trigonal ordered Zr0.5Ti0.5S1.5Se0.5 [P3m1, No. 156], Bi_{Se} defect, 1 in 4 / r²SCAN+D3(BJ) / ΔE_sub 2.41 eV
In6N5P [P3m1], Zn substituting for In (site 2 of 6), 1 in 24 / PET-OMat-S (machine-learned potential) / ΔE_sub 0.58 eV
cubic ordered Ta3Ge0.5Si0.5 [Pm-3, No. 200], Al_{Si} defect, 1 in 4 / DFT-PBEsol / ΔE_sub 0.70 eV
trigonal ordered Cd0.25Zn0.75S0.75Te0.25 [P3m1, No. 156], Se_{Te} defect, 1 in 4 / DFT-PBEsol / ΔE_sub -0.79 eV